Calculated properties

| crystal | symmetry | method | result |
|---|---|---|---|
| CsLiCrO4 | P21/c | HSE06 with independent particles | Abbe number on HSE06's bands 21.0; electronic permittivity by independent particles on HSE06's bands 3.30; absorption coefficient at 193 nm on HSE06's bands 56.84 per μm |
| V(PO4)F | C2/c | Boltzmann equation in r2SCAN+U | share of the lattice thermal conductivity that is tunnelling between modes at 300 K by the Boltzmann equation in r2SCAN+U 5.00 %; mean width of the phonons, as a share of their frequency, in r2SCAN+U at 300 K 1.5 % |